- O vacancy in the interfacial region between Al₂O₃ and the Ga-terminated GaAs(001) substrate, 1.3 Å into the amorphous Al2O3 from interface 2, the lower cation-terminated (001) face of GaAs against Al2O3, at a site bonded to 2 Al + 1 Ga: HSE06 (remark: one site in one model; not converged with the cell's size; a lower structure may be missing; this method missed its lab check) vertical transition level relative to the valence band maximum of GaAs, q = +2 → +1 1.53 eV, E_rel (q: +2 → +1, after the vertical transition) 0.86 eV, vertical transition level relative to the valence band maximum of GaAs, q = +1 → +2 -0.08 eV, E_rel (q: +1 → +2, after the vertical transition) 0.76 eV, ΔQ (+2/+1) 6.0 amu^½ Å